Simulation summary

According to HSEsol, BaLi2Te2 (space group I4/mmm) has a calculated E_g of 1.89 eV.
According to GW (G0W0@r2SCAN), Li2P2Th (space group P-3m1) (start: r²SCAN) has a calculated E_g of 1.69 eV.